First-principles data

RPBE predicts that the oxygen-containing Σ = 3 (111)[1-10] symmetrical tilt (coherent twin) boundary in face-centred cubic Al (solute coverage 1.21 atoms/nm²) (remark: the same calculation in r2SCAN missed its lab check; the solute's site lies off the boundary plane) has a segregation energy at the most stable site, relative to the most stable site in bulk Al (negative = bound) of -0.01 eV.